Within LDA, Ir4Ni2Pd3 (space group Immm) (remark: doubtful: it includes the strain energy of another functional's geometry) is found to have a mixing enthalpy with respect to I4/mmm Ir4Ni5 and I4/mmm Ir4Pd5 of 30.36 meV/atom.